Calculations on the 197Au Mössbauer effect in Cs6AuCl5 (space group No. 12) with r2SCAN+rVV10 yield a quadrupole splitting (Au) of -0.02 mm/s, a field gradient Vzz (Au) of -0.193 ×10²¹ V/m² and a field gradient's asymmetry (Au) of 0.10.

Calculations on K2AuPO4 (space group No. 11) (temperature: 300 K) with r2SCAN meta-GGA yield a lattice thermal conductivity within one 100 nm grain (c) of 1.0 W/(m K).